Calculated properties

Calculations on tetragonal Co2AlSi (space group P4/mmm) with r²SCAN yield an energy of formation of -0.51 eV per atom.
With r²SCAN, we obtain for ScZnGe (space group P63/mmc) an energy of formation of -0.62 eV per atom.
Calculations on monoclinic FeRu2Ir6 (space group C2/m) with r²SCAN yield an energy of formation of -0.03 eV per atom.
Calculations on orthorhombic NaGdTi2O6 (space group Pmn21) with r²SCAN yield an energy of formation of -3.29 eV per atom.
With r²SCAN, we obtain for cubic Ca3Co4Ge4 (space group I-43m) an energy of formation of -0.44 eV per atom.
With r²SCAN, we obtain for orthorhombic TiNi4Zn3 (space group Pmma) an energy of formation of -0.32 eV per atom.
Calculations on orthorhombic N2H9InP2O8 (space group Fdd2) with r²SCAN yield an energy of formation of -1.40 eV per atom.
Calculations on orthorhombic Ni3RhZn4 (space group Pmmm) with r²SCAN yield an energy of formation of -0.31 eV per atom.
With r²SCAN, we obtain for Pd8PtSb2 (space group C2/m) an energy of formation of -0.28 eV per atom.
Calculations on tetragonal MoMn2SnN (space group P4/mmm) with r²SCAN yield an energy of formation of -0.24 eV per atom.
With r²SCAN, we obtain for Mg2HfIn3 (space group Cmmm) an energy of formation of -0.19 eV per atom.
Calculations on Mg2Ni2Ga3 (space group C2/m) with r²SCAN yield an energy of formation of -0.36 eV per atom.
With r2SCAN+rVV10, we obtain for tetragonal PuOCl4 (space group I4/m) an energy of formation of -1.68 eV per atom.
Calculations on tetragonal Ta5W4Zn (space group P4/mmm) with r²SCAN yield an energy of formation of -0.07 eV per atom.
Calculations on orthorhombic PuPd2PH (space group Cmcm) with r²SCAN yield an energy of formation of -0.75 eV per atom.
With r²SCAN, we obtain for CuZnGe2O6 (space group C2/c) an energy of formation of -1.52 eV per atom.